DFT results

compound & symmetry & case & theory & remark & surface energy [J/m²] \\
\hline
trigonal LaScPt$_{2}$Ge$_{2}$(10$\bar{1}$0) surface & P$\bar{3}$m1 & d$_{slab}$ = 11.3 Å & GGA-PBEsol & - & 1.8 \\
hexagonal CaAuAs(11$\bar{2}$0) surface & P6$_{3}$mc & d$_{slab}$ = 8.8 Å & PET-OMAD-S (machine-learned potential) & - & 0.9 \\
NiAu & P4/nmm & (101) surface, 10.4 Å film & r²SCAN & - & 1.4 \\
monoclinic Ru$_{2}$O$_{5}$(001) surface & C2/m & d$_{slab}$ = 9.7 Å & MACE-MPA-0 (machine-learned potential) & - & 0.2 \\
cubic TaMn$_{2}$Si(110) surface & Fm$\bar{3}$m & d$_{slab}$ = 8.2 Å & SevenNet-0 (machine-learned potential) & - & 2.2 \\
tetragonal Cs$_{2}$IrClBr$_{5}$(100) surface & I4mm & d$_{slab}$ = 3.7 Å & r²SCAN & - & 0.1 \\
CaPtSi & Pnma & (010) surface, 6.5 Å film & SevenNet-l3i5 (machine-learned potential) & - & 0.8 \\
hexagonal CmCl$_{3}$(0001) surface & P6$_{3}$/m & d$_{slab}$ = 8.2 Å & HSE & doubtful: it includes the strain energy of another functional's geometry & 0.3 \\